Computed values

When BaSrZr2O6 (Pmm2) is calculated with MACE-MPA-0 (machine-learned potential), the lowest optical phonon at the zone centre (negative if imaginary) is 54.54 cm⁻¹.
We ran SevenNet-0 (machine-learned potential) on MoP3TaW (R3, No. 146) and found that its lowest optical phonon at the zone centre (negative if imaginary) is 69.49 cm⁻¹.